{"formula": "Hf(NMe2)4 on bare TiC(100)", "case": "coverage 0.82 per nm², intact", "xc": "rev-vdW-DF2", "shortest Hf_ads–C_surf bond distance [angstrom]": 2.44}